Computed values

With DFT-r2SCAN, we obtain for Pt<sub>3</sub>RhZn (space group No. 63) (remark: metallic, and in good metals electrons carry most of the heat) a Pugh's ratio B/G of 2.94, a compressional wave velocity of 4.52 km/s, a transverse sound velocity of 2.18 km/s, an average sound velocity of 2.45 km/s, a θ<sub>Debye</sub> of 299 K and a minimum phonon thermal conductivity of 0.83 W m⁻¹ K⁻¹. With DFT-r2SCAN, we obtain for VMo7 (space group P4/mmm) a real permittivity ε′ at 633 nm of -1.7 and an absorptive part ε<sub>2</sub> of the complex permittivity for 633 nm light of 29.